Calculated properties

cubic SrTaO3
functional: r2SCAN meta-GGA
mean energy of the filled oxygen p states: -6.90 eV

barium hydride iodide (BaHI) in P4/nmm
functional: r2SCAN+rVV10
ρ_calc: 5.16 g/cc
decomposition energy (negative if stable): -51 meV/atom
cohesive energy of the solid: 3.47 eV atom⁻¹
observed: density 4.8 g/cm³ (PbClF type, 298 K)

H5P3O10 in Cm, treated as non-magnetic
functional: r2SCAN+rVV10
ΔEf: -1.77 eV atom⁻¹

Th3Rh2CdPb3 in P63mc
functional: r2SCAN meta-GGA
ΔEf: -0.59 eV atom⁻¹

VTcF6 in R-3, transition: Curie
functional: r2SCAN+U fit to orders, mean field
TC^MFA (total-energy mapping): 435 K

RbTlSe2 in R-3m
functional: r2SCAN+rVV10
net magnetization: 0.00 μ_B/atom

PN3S2Cl4 in P21/m
functional: r2SCAN+D4
net magnetization: 0.00 μ_B/atom

LuHfO3F in P21
functional: HSE06 hybrid DFT
volume per atom: 11.9 Å³/atom

Mo4SiP3 in P-6m2
functional: r2SCAN meta-GGA
net magnetization: 0.00 μ_B/atom

KBiFe2O5 in P3
functional: r2SCAN+U
ΔEf: -1.59 eV atom⁻¹

La3InB in Pm-3m, (110) surface
functional: r2SCAN meta-GGA
surface formation energy: 0.79 J/m^2

NaCr2O4 in Pnma
functional: r2SCAN+U+rVV10
ρ_calc: 4.69 g/cc
decomposition energy (negative if stable): 0 meV/atom
D(EF): 0.20 per eV per atom

Rb4Sr(O2)3 in P-6
functional: DD-r2SCANH with spin-orbit coupling
calculated band gap: 5.97 eV

Bi2CuGeO6 in C2/c
functional: r2SCAN meta-GGA
calculated minimum direct band gap: 1.56 eV

Na2Mn5Sb4 in R-3m
functional: r2SCAN meta-GGA
ΔEf: -0.24 eV atom⁻¹

NiTeO3 in Pnma
functional: r2SCAN+U
volume per atom: 11.7 Å³/atom

Ta3Fe2Si3C in P63/mcm, treated as non-magnetic
functional: DFT (PBE)
ρ_calc: 10.77 g/cc
cohesive energy of the solid: 6.66 eV atom⁻¹
D(EF): 0.94 per eV per atom

spinel ZnCr2Se4
functional: DFT (PBE)
calculated band gap: 0.10 eV
observed: optical gap 1.28 eV (spinel, absorption edge)

chromium difluoride (CrF2) in P21/c
functional: r2SCAN+U
ρ_calc: 3.81 g/cc
decomposition energy (negative if stable): 14 meV/atom
observed: density 3.79 g/cm³ (monoclinic)

K2SnBr6 in P-31m
functional: HSE06 with spin-orbit coupling
Eg,dir − Eg (HSE06+SOC): 0.00 eV
Eg(HSE06) − Eg(HSE06+SOC): 0.06 eV

CsAuO in Pnma
functional: r2SCAN+rVV10
ΔEf: -0.91 eV atom⁻¹

Ba2IrH5 in I4mm
functional: DFT (PBE)
ΔEf: -0.56 eV atom⁻¹

ordered Hg0.5Cd0.5O in C2/m
functional: HSE06+D3
calculated minimum direct band gap: 2.09 eV
ρ_calc: 9.51 g/cc
decomposition energy (negative if stable): -10 meV/atom

orthorhombic bismuth(III) selenide
functional: r2SCAN+D3
net magnetization: 0.00 μ_B/atom